crystal & symmetry & system & theory & remark & result \\
\hline
monoclinic AgPAsN & C2, monoclinic & C2 order with 36% unlike pairs & r2SCAN meta-GGA & doubtful: the cells may differ in a second way, such as a distortion that only some of them made, so their differences needn't come from the stated change & near-Fermi-level density of states (DOS, window half-width ≈ 0.4 eV) 0.198 states/eV per atom; E − E(I212121 ordering) 64.25 meV atom⁻¹ \\
rhombohedral Ge$_7$Si$_6$C$_3$ & R3m, rhombohedral & - & r2SCAN meta-GGA & - & near-Fermi-level density of states (DOS, window half-width ≈ 0.4 eV) 0.109 states/eV per atom \\
monoclinic FeRuGa & P2$_1$/m, monoclinic & - & r2SCAN meta-GGA & - & near-Fermi-level density of states (DOS, window half-width ≈ 0.4 eV) 0.748 states/eV per atom; degree of spin polarisation around E$_F$ -6.52 %; maximum site-projected spin moment 2.714 Bohr magnetons \\
orthorhombic Pt$_2$Ag$_5$Au$_5$ & Pmmm, orthorhombic & +2% uniaxial strain along [010] & revTPSS & - & near-Fermi-level density of states (DOS, window half-width ≈ 0.4 eV) 0.374 states/eV per atom \\
cubic Cu$_4$Al & P2$_1$3, cubic & +2% biaxial strain in the (110) plane & r2SCAN meta-GGA & doubtful & near-Fermi-level density of states (DOS, window half-width ≈ 0.4 eV) 0.287 states/eV per atom \\
tetragonal CoPt$_2$Pd$_5$ & I4/mmm, tetragonal & spins alternating (101) planes & DFT (PBEsol) & - & near-Fermi-level density of states (DOS, window half-width ≈ 0.4 eV) 1.551 states/eV per atom; maximum site-projected spin moment 2.133 Bohr magnetons \\
V6Cr5Al & Immm & - & r2SCAN meta-GGA & - & near-Fermi-level density of states (DOS, window half-width ≈ 0.4 eV) 0.890 states/eV per atom \\
Au3Ag4Cu2Sn3 & P3m1 & - & DFT (PBEsol) & - & near-Fermi-level density of states (DOS, window half-width ≈ 0.4 eV) 0.342 states/eV per atom \\
B19 TiPd & Pmma & - & DFT (PBEsol) & - & near-Fermi-level density of states (DOS, window half-width ≈ 0.4 eV) 1.182 states/eV per atom \\
trigonal Sn$_3$Ge$_2$Si & P3m1, trigonal & -0.75% biaxial strain in the (0001) plane & DFT (PBEsol) & - & near-Fermi-level density of states (DOS, window half-width ≈ 0.4 eV) 0.170 states/eV per atom; ΔE vs. the undeformed cell 1.145 meV atom⁻¹; average of the two in-plane principal stresses (tension taken as positive) -0.830 GPa \\
cubic Ag$_{12}$In$_3$Bi & Im$\bar{3}$m, cubic & -3.6% uniaxial strain along [001], other dimensions held & r2SCAN meta-GGA & doubtful: the k-mesh, or the interpolation on it, may be too coarse & near-Fermi-level density of states (DOS, window half-width ≈ 0.4 eV) 0.285 states/eV per atom \\
Mo3Co4Ni5 & P4/mmm & -2.25% uniaxial strain along [110], other dimensions held & revTPSS & - & near-Fermi-level density of states (DOS, window half-width ≈ 0.4 eV) 1.260 states/eV per atom \\
Ga5Sb3N5As3 & Pm & - & r²SCAN-L & - & near-Fermi-level density of states (DOS, window half-width ≈ 0.4 eV) 0.232 states/eV per atom \\
monoclinic Zr$_4$NiPt$_3$Ge$_4$ & Pm, monoclinic & - & DFT (PBEsol) & - & near-Fermi-level density of states (DOS, window half-width ≈ 0.4 eV) 0.331 states/eV per atom \\
orthorhombic Cu$_3$AsTe$_4$ & Pmn2$_1$, orthorhombic & - & vdW-DF3-opt2 & - & near-Fermi-level density of states (DOS, window half-width ≈ 0.4 eV) 0.443 states/eV per atom \\
orthorhombic PdCo$_2$PtGe$_2$ & Amm2, orthorhombic & - & HSE06 hybrid DFT & - & near-Fermi-level density of states (DOS, window half-width ≈ 0.4 eV) 0.273 states/eV per atom; maximum site-projected spin moment 1.791 Bohr magnetons \\
trigonal Sn$_3$Si$_5$C$_8$ & P3m1, trigonal & - & HSE06 hybrid DFT & - & near-Fermi-level density of states (DOS, window half-width ≈ 0.4 eV) 0.134 states/eV per atom \\
trigonal Ti$_6$PdSn & P3, trigonal & - & r²SCAN+D3(BJ) & - & near-Fermi-level density of states (DOS, window half-width ≈ 0.4 eV) 1.054 states/eV per atom; E − E(Pm$\bar{3}$ ordering) -20.96 meV atom⁻¹ \\
hexagonal Mo$_3$VS$_8$ & P$\bar{6}$m2, hexagonal & - & DFT (PBEsol) & - & near-Fermi-level density of states (DOS, window half-width ≈ 0.4 eV) 0.182 states/eV per atom; degree of spin polarisation around E$_F$ -11.89 %; maximum site-projected spin moment 0.561 Bohr magnetons \\
V5W3Pd4 & I4mm & I4mm order with 50% unlike pairs & TASK & - & near-Fermi-level density of states (DOS, window half-width ≈ 0.4 eV) 0.704 states/eV per atom \\
WTa3Te8 & P-6m2 & at 2 GPa & r²SCAN+rVV10 & - & near-Fermi-level density of states (DOS, window half-width ≈ 0.4 eV) 0.534 states/eV per atom \\
tetragonal VFeCoSi & P4$_2$22, tetragonal & - & r2SCAN meta-GGA & - & near-Fermi-level density of states (DOS, window half-width ≈ 0.4 eV) 0.567 states/eV per atom; degree of spin polarisation around E$_F$ 78.28 %; maximum site-projected spin moment 1.054 Bohr magnetons \\
HfMnRhNi & P-42m & - & DFT (PBEsol) & - & near-Fermi-level density of states (DOS, window half-width ≈ 0.4 eV) 0.636 states/eV per atom; degree of spin polarisation around E$_F$ -43.36 %; maximum site-projected spin moment 3.555 Bohr magnetons \\
trigonal NbMoSe$_4$ & P$\bar{3}$m1, trigonal & +0.75% uniaxial strain along [11-20] & r²SCAN+D3(BJ) & - & near-Fermi-level density of states (DOS, window half-width ≈ 0.4 eV) 0.381 states/eV per atom; ΔE vs. the undeformed cell 0.547 meV atom⁻¹; uniaxial tensile stress (negative in compression) 1.129 GPa \\